Computed values

At the MS0 level, TiWO5 (Cm) shows a hole effective mass (harmonic mean over directions) of 2.335 m_e.
At the r²SCAN+rVV10 level, tetragonal Hf<sub>2</sub>FePdSb<sub>2</sub> (I-42d, no. 122) (remark: doubtful) shows a hole effective mass (harmonic mean over directions) of 1.310 m_e.
According to GGA-PBEsol, rhombohedral Sn<sub>6</sub>B<sub>3</sub>O<sub>9</sub>Br<sub>2</sub>Cl (R3, no. 146) has a hole effective mass (harmonic mean over directions) of 0.990 m_e and an alloy formation enthalpy from the P321 parent compounds Sn<sub>2</sub>BO<sub>3</sub>Br and Sn<sub>2</sub>BO<sub>3</sub>Cl of 1.560 meV/atom.
At the HSE level, triclinic SbAsN<sub>2</sub>O<sub>2</sub> (P1, no. 1) (remark: doubtful) shows a hole effective mass (harmonic mean over directions) of 2.066 m_e.
At the r²SCAN level, cubic K<sub>2</sub>NaGaH<sub>6</sub> (Fm-3m, no. 225) shows a hole effective mass (harmonic mean over directions) of 0.812 m_e.
According to HSEsol, AlSb (P42/mnm) has a hole effective mass (harmonic mean over directions) of 0.332 m_e. When AlSb (F-43m) is measured, the hole mass is 0.39 m_e.
At the r²SCAN level, monoclinic Au<sub>2</sub>AlGaGe<sub>2</sub>Se<sub>8</sub> (C2, no. 5) (remark: doubtful) shows a hole effective mass (harmonic mean over directions) of 0.299 m_e.
At the r²SCAN level, monoclinic Y<sub>2</sub>In<sub>4</sub>O<sub>9</sub> (Cm, no. 8) shows a hole effective mass (harmonic mean over directions) of 1.474 m_e and an alloy formation enthalpy from the C2/m parent compounds Y<sub>2</sub>O<sub>3</sub> and In<sub>2</sub>O<sub>3</sub> of -5.350 meV/atom.
At the r²SCAN+D3(BJ) level, Y2Ge3N4O3 (P-421m) shows a hole effective mass (harmonic mean over directions) of 1.843 m_e.
According to r²SCAN+D3(BJ), a sheet of SiAsS (P-1) (1 layer) has a hole effective mass (harmonic mean over directions) of 1.400 m_e.
According to PBEsol+SOC, Cs4RhO4 (C2/m) (remark: doubtful) has a hole effective mass (harmonic mean over directions) of 2.554 m_e.
According to GGA-PBEsol, triclinic Zn<sub>3</sub>CdGe<sub>4</sub>N<sub>8</sub> (P1, no. 1) has a hole effective mass (harmonic mean over directions) of 0.513 m_e and an alloy formation enthalpy from the Pna21 parent compounds ZnGeN<sub>2</sub> and CdGeN<sub>2</sub> of 15.00 meV/atom.